r²SCAN gives interstitial Ag (Ag_i) in ZrCuSiAs-type LaMnAsO a single-atom silver binding energy in the host of -3.38 eV, a partial atomic volume of a single added Ag atom of 27.1 Å³ and a M_tot(host cell + one Ag atom) − M_tot(host cell) of 0.00 μB.

r2SCAN+rVV10 gives interstitial Ag (Ag_i) in orthorhombic Cd3Zn2TeSe4 (Imm2) (remark: may include the filling of a band) a single-atom silver binding energy in the host of -1.95 eV.

r²SCAN gives interstitial Ag (Ag_i) in H-type La2Si2O7 a single-atom silver binding energy in the host of -4.22 eV, a partial atomic volume of a single added Ag atom of 27.3 Å³ and a M_tot(host cell + one Ag atom) − M_tot(host cell) of 1 μB.

r2SCAN+rVV10 gives interstitial Ag in Cd3BeSe4 (P-43m) (remark: in a cell of 16 atoms, may include the filling of a band) a single-atom silver binding energy in the host of -2.07 eV.

r²SCAN gives interstitial Ag (Ag_i) in orthorhombic Ba4(CN2)N2 (Pnma) (remark: may include the filling of a band) a single-atom silver binding energy in the host of -2.13 eV.